First-principles data

Q: What does r2SCAN on HSE06 geometries give for Hg on Sn's site in rutile SnO2 (P42/mnm) (charge 0, spin 1, about D2h symmetry, nucleus: Sn with 6 O at 2.04 to 2.07 Å, 3.23 Å from the atom with the most spin, mean of 2 alike) (remark: the isotropic part lacks core polarization)?
A: The Fermi contact term of the ¹¹⁹Sn hyperfine interaction is 123 MHz and the axial component b of the tin-119 hyperfine tensor (A∥ = A_iso + 2b) is -1.55 MHz.

Q: What does PBEsol on HSE06 geometries give for a defect pair of P on the Si site and Sn on the Si site in alpha-quartz SiO2 (P3221) (charge 0, spin 1/2, about C1 symmetry, nucleus: Sn with 4 O at 1.96 to 2.17 Å, part of the defect and with the most spin) (remark: the isotropic part lacks core polarization)?
A: The Fermi contact term of the ¹¹⁹Sn hyperfine interaction is -15518 MHz and the axial component b of the tin-119 hyperfine tensor (A∥ = A_iso + 2b) is -175 MHz.